[r2SCAN+rVV10] clean Ru(0001) surface, Si atom (bonded to 2 F, and to 3 Ru of the surface) of intact adsorbed SiF2, 0.99 nm⁻² coverage: shortest bond length Si-F = 1.59 Å, longest bond length Si-F = 1.62 Å, shortest bond length Si-Ru (to the surface) = 2.36 Å, longest bond length Si-Ru (to the surface) = 2.83 Å, height above the adsorbate-free surface's top heavy atom = 1.9 Å